DFT results

compound & symmetry & system & method & remark & result \\
\hline
OCHCHCO* on Rh(100) & - & - & rev-vdW-DF2 & - & change in zero-point energy upon adsorption 0.03 eV; net atoms-in-molecules (AIM) charge of the adsorbate -0.88 e; adsorbate-induced work function change, one adsorbate per 1.16 nm² -0.40 eV; highest adsorbate normal-mode frequency (harmonic approximation) 3073 cm-1 \\
bare hexagonal La2O3(0001) & - & surface O atom (bonded to 3 La, and to Si of the adsorbate; 0.7 Å above the adsorbate-free surface's top heavy atom; one of 2 alike) beside reacted Si2Cl6 (split into Cl4Si2 (on La and O) and 2 × Cl (on La)), coverage 0.83 per nm² & r2SCAN+rVV10 & other products may be lower & min. O-La bond distance 2.55 angstrom; d_max(O–La) 2.73 angstrom; surface–adsorbate O–Si bond length 1.62 angstrom \\
a 2-atom Ti cluster on monolayer MoSe2 & - & lowest flat-lying form & r2SCAN+rVV10 & - & shortest Ti-Ti distance in the cluster 2.91 angstrom; shortest distance to a surface Se atom 2.39 angstrom; net Bader charge of the cluster 1.81 e; net spin magnetisation of the cluster by Hirshfeld partitioning 0.5 μB; energy to detach the cluster from the support with its shape held frozen (positive if bound) 3.52 eV \\
Ru(0001), with a full layer of H in fcc hollows & - & N atom (in C8H23N2Si; bonded to 2 C and Si) of reacted SiH2(NEt2)2 (turned into C8H23N2Si (with H from the slab, on Ru)), coverage 0.63 per nm² & RPBE ΔSCF on r2SCAN+rVV10 geometries & its lab check passed, but had no case like this; other products may be lower & EB(N 1s) (EF = 0, calibrated to one experimental line) 398.54 eV \\
Hf–O bond cleavage by H3PO4 in the hafnium silicate cluster model HfF3-OSi(OH)3 in aqueous solution & - & microsolvated by 3 extra waters, 1 mol/L etchant, metal binds the entering ligand first & ωB97M-V/SMD//B3LYP-D4 & this method missed its lab check; includes the metal's uptake of water; the metal may hold too few waters; forms with a further bridge, which can be much lower, were left out & ΔEel(separated reactants → TS4, Hf–O scission) -151.0 kJ mol⁻¹ \\
bare W(110) & - & C atom (bonded to 2 H, C and Al, and to W of the surface; C-C 1.52 Å, C-Al 2.16 Å, C-surface W 2.44 Å) of intact adsorbed AlEt3, coverage 0.88 per nm² & r2SCAN on r2SCAN+rVV10 geometries & at best metastable, as a reacted form is lower & C Bader charge (ground state) -0.56 e; C Bader charge (core-hole state, incl. hole charge) -1.27 e; ΔN_Bader of the adsorbate (core-hole state minus ground state, overestimates charge transfer) 0.57 \\
InP (space group F-43m) doped with As to 1.2×10²¹ cm⁻³ (6.25% substitution of P) & - & periodically repeated neutral impurity, at the pure host's r2SCAN+rVV10 lattice constants, SOC not included & HSE06 on r2SCAN geometries & not checked against measurements & number of mobile carriers per dopant in the bands of the host 0.00; calculated Eg (undoped host) 1.389 eV; calculated doped-supercell band gap (filled to empty bands, sampled k-points) 1.356 eV \\
OH-terminated α-cristobalite SiO2(101) bearing 4.9 single Si–OH groups per square nanometer & - & C atom (in C2H6AlO; bonded to 3 H and O) of the adsorbed product of the step O-AlMe2* + N2O → O-AlMe(OMe)* + N2 (earlier: AlMe3 monomer binds at O-H and loses Me as CH4), coverage 0.61 × 10¹⁴ cm⁻² & HSE06 ΔSCF on r2SCAN+rVV10 geometries & its lab check passed, but had no case like this; the product may have lower forms & EB(C 1s) (adsorbate-free surface E_vac = 0, calibrated to one experimental line) 291.88 eV \\
IGZO & - & primary knock-on oxygen atom, layered Ga/Zn-ordered structure (b < a < c), PKA bonded to 1 Ga and 3 In, 182-atom supercell at 0 K, recoil along [-0.05 1 0.05], 39° from aiming at a bonded neighbour, passing 0.5 Å from the O atom 3.3 Å ahead, one trajectory after a 15.7 eV recoil & PBEsol on r2SCAN geometries & not checked against measurements; may depend on the k-points and the cell's size & stored energy E_stored of the displacement damage after structural relaxation 4.87 eV \\
m-hafnium oxide & - & W interstitial defect, total magnetic moment 0 μB for q = +6 and 1 μB for q = +5 & DD-r2SCAN & an unsure charge correction; the host also self-traps holes; such barriers missed their lab check, and real ones can be far lower & hole capture barrier Eb (classical, CCD, initial charge state q = +5) 0.03 eV; Marcus barrier for hole capture in charge state +5 0.02 eV \\
non-crystalline In-Ga oxide of metal composition In:Ga = 3:1 & - & O atom (neighbours Ga at 1.86 Å (which has 4 O), In at 2.09 Å (5 O), In at 2.22 Å (5 O); 2.57 Å from the defect) at an O vacancy (charge 0; the missing O was bonded to 3 In and 1 Ga; nearest metals Ga at 1.6 Å, In at 2.0 Å, In at 2.3 Å, In at 2.7 Å and Ga at 3.4 Å) & r2SCAN ΔSCF & not checked against measurements; a learned potential made the glass; it may ionize in a larger cell & O 1s core-level binding energy shift relative to the O average in the defect-free film 0.06 eV \\
polar Pca2₁ HfO2 containing Sc on 6.25% of cation sites together with compensating O-site vacancies on 1.56% of O sites & - & coherent with the (001) plane of the polar phase at -2% biaxial strain, in its own most stable orientation, one SQS supercell (Hf30Sc2O63) & r2SCAN+rVV10 & not checked against measurements & shortest pseudocubic lattice parameter 4.918 angstrom; intermediate pseudocubic lattice parameter 5.120 angstrom; max(apc, bpc, cpc) 5.247 angstrom \\
P substituting for Ru at the Σ9 (221)[1-10] symmetric tilt grain boundary in CsCl-type RuAl & - & one solute atom per 0.80 nm² & DFT (PBEsol) & not checked against measurements & energy change on moving the solute from a substitutional site in bulk RuAl to the most stable segregation site -1.84 eV \\
Zn in place of one Si atom 0.4 Å below the Si-terminated ZrSi2(021) surface & - & axes c < a < b & rev-vdW-DF2 & this method missed its lab check on pure metals & substitutional formation energy E_form (Zn supplied by solid zinc, Si removed to solid silicon) 0.41 eV; energy of the impurity at this site relative to the same kind of site 5.3 Å deep (negative means more stable here) -0.33 eV \\
cubic indium arsenide & F-43m, #216 & W atom occupying an In lattice site, +1 charge state with 2 unpaired e⁻ & DFT (PBEsol) & - & W–As distance to the 4 nearest As neighbors 2.45 angstrom \\
Si(111) whose top-layer Si atoms each carry one Cl & - & etch step (*Si)3SiCl + F(g) → Si-F-Si, with the radical bridging the two atoms whose bond has parted (F• breaking the Si-Si back bond), surface unit cell of 1.15 nm² & rev-vdW-DF2//r2SCAN+rVV10 & not checked against measurements; the gas has taken charge in one state, which semilocal DFT tends to put too low & adsorption energy before reaction (negative if bound) -0.87 eV \\